* reconstructed amorphous SiO₂ with free OH after addition of HF at 5.5 per nm², recoil ejection of SiF2 from the surface, entire SiF₂ fragment knocked perpendicularly away from the surface, initially held by 2 Si–O bonds with its Si atom 2.10 Å lower than the highest atom, lateral cell area 1.45 nm², 0 K: PBEsol on r2SCAN geometries (remark: not checked against measurements; a learned potential made the glass) unrelaxed removal energy of neutral SiF₂ (all atoms fixed) 10.53 eV